crystal  case  method  remark  binding energy relative to 2 separated H interstitials 5.3 Å deep in amorphous In3GaZn2O8 (positive for binding), with the Fermi level at the a-In3GaZn2O8 VBM [eV]  E_b (positive = bound) vs. 2 isolated interstitial H atoms 5.3 Å into a-In3GaZn2O8, E_F at midgap of a-In3GaZn2O8 [eV]  binding energy (positive if bound) relative to 2 separate atoms of interstitial H 5.3 Å into the amorphous In3GaZn2O8, Fermi level at the CBM of amorphous In3GaZn2O8 [eV]
O vacancy with 2 added H atoms near the amorphous Al2O3/amorphous In3GaZn2O8 interface  z = 0.4 Å into amorphous In3GaZn2O8, with z = 0 at interface 1  DFT (r2SCAN)  one site in one model; a lower structure may be missing; the passivant doesn't stay bonded at the defect; not checked against measurements  -1.84  -1.84  -1.84